The reaction Zr* + NH3(g) → Zr(NH3)* at a top Zr atom (originally bonded to 6 F; already out on the surface, 6.4 Å from its lattice site) on surface-fluorinated monoclinic ZrO2(-111) (F coverage: 18.0 atoms/nm²) (rebuilt surface structure, A_cell = 1.33 nm²) was studied in HSE06-D3(BJ)//r²SCAN+rVV10 (remark: not checked against measurements; includes a rearrangement of the surface; the surface has many rebuilt forms, and lower ones may exist; the surface is metastable, as it has a lower form), where its reaction energy of the ligand's uptake equals -1.28 eV. The reaction Al(CH3COO)2* + F* + CH3COOH(g) → Al(CH3COO)3* + HF(g) at a top Al atom (originally bonded to 5 F) on α-AlF3(01-12) at its fivefold-coordinated site (1.92 nm² surface cell) was studied in HSE06-D3(BJ)//r²SCAN+rVV10 (remark: not checked against measurements; a state may be metastable), where its reaction energy of the ligand's uptake equals 0.72 eV. Within r²SCAN+rVV10, the reaction Zr(CH3CN)* + CH3CN(g) → Zr(CH3CN)2* at a top Zr atom (originally bonded to 6 F) on β-ZrF4 (100) facet (1.54 nm² surface cell) (remark: not checked against measurements) is found to have a reaction energy of the ligand's uptake of -1.02 eV. Within ωB97M-V//r²SCAN+rVV10, the reaction Si* + F* + H2O(g) → Si(OH)* + HF(g) at a top Si atom (originally bonded to 3 N and 1 F) on β-Si3N4(0001) with F and NH coverages of 6.0 and 6.0 nm⁻², respectively (1.50 nm² surface cell) (remark: not checked against measurements) is found to have a reaction energy of the ligand's uptake of 0.40 eV.